| compound | space group | case | method | remark | result |
|---|---|---|---|---|---|
| monoclinic hafnium(IV) oxide | P2₁/c | point defect Pd_Hf, net spin moment: 1 μB for charge +1, 0 μB for charge 0 | HISS | the host itself traps this carrier about as well; this method missed its lab check | (+1/0) CTL above the VBM 1.03 eV; (+1/0) CTL below the CBM 5.54 eV |
| N substitutional at the Se site of freestanding single-layer 1T-HfSe₂ | - | - | r²SCAN+rVV10 with spin–orbit coupling | a shallow level, mostly set by the cell's size; depends on the cell's size; such values missed their lab check | (0/−1) CTL above the VBM 0.15 eV; (0/−1) CTL below the CBM 0.63 eV; defect level ε(0/-1) with respect to the vacuum level -5.56 eV |